Simulation summary

a metal-ferroelectric-metal stack of (001)-oriented P4mm PbZr0.5Ti0.5O3 and Au(001) electrodes at zero bias (16 cation planes thick, ending in (Zr,Ti)O2 below and PbO above, ordered alloy, fcc Au strained to fit the film, abrupt single-domain model, polarized toward the top interface, planes counted from the interface that the polarization points away from) was studied in r2SCAN+rVV10 (remark: not checked against measurements), where its layer-projected DOS at the Fermi energy, cation layer 1 equals 0.0098 per eV per cation, its layer-projected DOS at the Fermi energy, cation layer 2 equals 0.0029 per eV per cation, its layer-projected DOS at the Fermi energy, cation layer 3 equals 0.00060 per eV per cation, its layer-projected DOS at the Fermi energy, cation layer 4 equals 5.3e-05 per eV per cation, its layer-projected DOS at the Fermi energy, cation layer 5 equals 2.2e-05 per eV per cation and its layer-projected DOS at the Fermi energy, cation layer 6 equals 1.2e-06 per eV per cation.

The Fe_Ga–Li_i center in wurtzite GaN (charge 0, spin 2, about Cs symmetry, nucleus: Ga with 4 N at 1.92 to 1.95 Å, 3.01 Å from the atom with the most spin) was studied in r2SCAN on HSE06 geometries (remark: the isotropic part lacks core polarization; in a test radical the isotropic part was over 25% off the all-electron value), where its isotropic hf interaction constant a of ⁶⁹Ga equals 9.63 MHz and its axial hyperfine coupling constant b of ⁶⁹Ga (with A∥ = a + 2b) equals 0.81 MHz.

Within r2SCAN ΔSCF on HSE06 geometries, an Al atom (bonded to 1 H at 1.52 Å and 3 O at 1.74 to 1.80 Å; bonded to the added H; 2.4 Å into the amorphous Al2O3 from the interface at the Si face (0001) of 4H-SiC) at interstitial H (charge -1; 2.9 Å into the amorphous Al2O3 from the interface at the Si face (0001) of 4H-SiC) in a stack of Al2O3/4H-SiC(0001) interface (remark: atoms' shifts narrowly missed their lab check; one small model of the interface; includes a wider rearrangement of the stack; the frozen core made Al's shifts 12% off in test molecules) is found to have an EB − ⟨EB⟩ for Al 2p (average taken inside the amorphous Al2O3 without the defect) of -1.16 eV.

An O atom (bonded to 1 In, 1 Ga and 2 Zn; 2.81 Å from the defect) at an O vacancy holding one H (charge -1; as H on metal; the missing O was bonded to 2 In, 1 Ga and 1 Zn; nearest metals Ga at 1.8 Å, In at 2.1 Å, In at 2.2 Å, Zn at 2.2 Å and In at 3.5 Å) in In-Ga-Zn oxide (amorphous, 5:1:3 metal atomic ratio) was studied in r2SCAN (remark: not checked against measurements; a learned potential made the glass; it may ionize in a larger cell; metals trap two of the electrons, and in HSE06 such forms are almost never as stable as charge +1; without the cell's charged background, about 0.2 eV higher per unit of positive charge; with the core hole its sign may differ), where its initial-state ΔBE(O 1s) vs. the O mean in the defect-free film equals 0.38 eV and its change in the atom's initial-state O 1s binding energy on introducing the defect equals -0.07 eV.

Within r2SCAN+rVV10, the reaction Sn(acnac)* + F* + Hacnac(g) → Sn(acnac)2* + HF(g) (acnac = 4-iminopent-2-en-2-olate) at a top Sn atom (originally bonded to 5 O and 1 F) on fluorinated rutile SnO2(110) (9.3 F/nm²) (1.29 nm² cell) (remark: not checked against measurements; a state may be metastable; crowded by its periodic images; sensitive to the slab's thickness) is found to have a reaction energy for uptake of the ligand of 0.82 eV.

gaseous CoCp(NMe3) (name: (cyclopentadienyl)(trimethylamine)cobalt) was studied in ωB97M-V//ωB97X-D3(BJ), where its positive-ion energy change on relaxing from the neutral's geometry equals -0.07 eV.

Within PBEsol, amorphous Ir50Ta50 (a-Ir50Ta50) (melt-quenched) (remark: a learned potential made the glass) is found to have a dens. of 19.0 g/cc.

N2O on Ir(111) in the presence of preadsorbed Cp (1.9 × 10¹⁴ cm⁻²) (1.61 nm² cell) was studied in optB88-vdW//rev-vdW-DF2 (remark: the same calculation in rev-vdW-DF2 missed its lab check on clean surfaces; the layer rearranges into a lower form than its reference; the clean surface's cell may differ in width), where its E_ads − E_ads(clean surface), positive if weaker equals -0.31 eV.

Within HSE06, the In_Hf–Mg_Hf center in m-HfO2 (in its lowest form at each charge) (remark: the pair may not be bound; not checked against measurements) is found to have a change in charged-state formation energy at EF = VBM, q = -3, hydrostatic ΔV/V = -1.5% of 144 meV, a change in charged-state formation energy at EF = VBM, q = -3, hydrostatic ΔV/V = +1.5% of -105 meV, a strain-induced shift in formation energy under -2% in-plane biaxial strain on (001), q = -3, EF = E_VBM of 349 meV, a strain-induced shift in formation energy under +2% in-plane biaxial strain on (001), q = -3, EF = E_VBM of -288 meV, a ΔEf (q = -3, EF = E_VBM) at -1% strain under uniaxial stress along [100] of 149 meV and a ΔEf (q = -3, EF = E_VBM) at +1% strain under uniaxial stress along [100] of -148 meV.

Within HSE06, Co_La in A-type La2O3 (charge +3, spin 5/2, about Cs symmetry, nucleus: Co with 4 O at 1.79 to 1.83 Å, part of the defect and with the most spin) (remark: a lower, rearranged state exists) is found to have a spin density integrated over the atom's Voronoi cell of 3.254 electrons, an integrated s spin density inside the atomic PAW sphere of -0.011 electrons, an integrated p spin density inside the atomic PAW sphere of 0.071 electrons and an integrated d spin density inside the atomic PAW sphere of 3.151 electrons.

Si on C's site near the interface of SiO2 on 4H-SiC(11-20) (0.5 Å into the 4H-SiC from interface 1, at a site bonded to 4 Si, Fermi level at the VBM of 4H-SiC, against Si and graphite) was studied in HSE06 (remark: one site in one model; not checked against measurements), where its ΔHf (q = +2) equals 2.01 eV and its ΔHf (q = 0) equals 3.71 eV.

a zero-bias MIM junction of FE HfO2(111) (Pca2_1) with Ru(0001) on both sides (6 cation planes thick, hcp Ru strained to fit the film, abrupt single-domain model, polarization counted from cubic fluorite, with 1/2 N added for each outermost cation at its top interface, polarized toward the top interface) was studied in r2SCAN+rVV10 (remark: not checked against measurements; includes any change in the interface's reconstruction), where its nitrogen addition energy measured from the stoichiometric interface, with an uncorrected N2 reference at 0 K equals -1.17 eV per N added.